Calculated properties

Compound  Space group  Functional  Formation enthalpy [eV/atom]
Au8NbTi  P4/m  SevenNet-l3i5 (machine-learned potential)  -0.17